Calculated properties

compound & symmetry & method & ΔH$_{mix}$ relative to Cu$_2$HgSnSe$_4$ (I$\bar{4}$2m) and Cu$_2$HgSnS$_4$ (I$\bar{4}$2m) [meV/atom] \\
\hline
Cu2HgSnSeS3 & Cm & r²SCAN & 2.597 \\